First-principles data

Compound  Symmetry  Method  Result
In3Y6O  No. 36  r2SCAN meta-GGA  per-atom electron population of the occupied Y(4d) states 1.9; band center ε_4d − EF of occupied Y states -1.65 eV; per-atom electron population of the occupied In(5s) states 1.2; band center ε_5s − EF of occupied In states -5.79 eV; per-atom electron population of the occupied In(5p) states 2.5; band center ε_5p − EF of occupied In states -1.81 eV
PbAg2TlF8  No. 10  r2SCAN meta-GGA  closest Ag–F contact distance 2.19 Å; closest Tl–F contact distance 2.19 Å; closest Pb–F contact distance 2.50 Å
CoSi  C2/m  r2SCAN meta-GGA  average Bader volume of Co 11.1 Å3; average Bader volume of Si 10.1 Å3
Al2SbTe4  No. 126  r2SCAN+SOC  VB spin splitting 0.00 meV; spin-splitting parameter α of the valence band 0.00 eV Å; CB spin splitting 0.00 meV; coefficient α of the linear-in-k spin splitting in the conduction band 0.00 eV Å
AgCaAsO4  No. 82  r2SCAN meta-GGA  in-plane (ab) hole effective mass 6.7 m_e; effective hole mass along the crystallographic c axis 5.9 m_e
UFrCl6  No. 166  HSE06 hybrid DFT  calculated band-gap energy 3.6 eV
Mn2NdSi2  No. 139  r2SCAN meta-GGA  ε″ (interband, 3 eV) 13; ε″ (interband, 5 eV) 11
Co3LaSiB  No. 191  r2SCAN meta-GGA  average Bader volume of La 18.3 Å3; average Bader volume of Co 12.1 Å3; average Bader volume of Si 13.2 Å3; average Bader volume of B 8.3 Å3
Ni(UO2)2(AsO4)2·12H2O  No. 2  r2SCAN+U+rVV10  per-atom electron population of the occupied Ni(3d) states 8.2; nickel 3d band centre (filled states only, valence band top at zero) -1.56 eV; per-atom electron population of the occupied U(6d) states 1.7; uranium 6d band centre (filled states only, valence band top at zero) -3.43 eV; per-atom electron population of the occupied U(5f) states 2.6; uranium 5f band centre (filled states only, valence band top at zero) -1.86 eV
perovskite ZrBaS3  -  r2SCAN+rVV10 shifted to the HSE06 gap  refractive index along the a axis at 589 nm 3.50; refractive index at 589 nm for light polarized along b 3.55; refractive index nc at 589 nm 3.50
Zr3AgS6  No. 148  r2SCAN meta-GGA  ρλ along the worst axis 152 ×10⁻¹⁶ Ω m²
BaAsTeO6  No. 149  r2SCAN meta-GGA  L* value 42; CIE a* -4; b* -2; CIELAB chroma 4